{"formula": "AlN", "case": "titanium dopant on an aluminum site complexed with an yttrium dopant on an aluminum site, charge 0, spin 1/2, about Cs symmetry, nucleus: Ti with 4 N at 1.96 to 2.05 Å, part of the defect and with the most spin", "xc": "DD-PBE0 on HSE06 geometries", "remark": "not checked against measurements", "quadrupole coupling eQVzz/h of ⁴⁷Ti [MHz]": -28.0}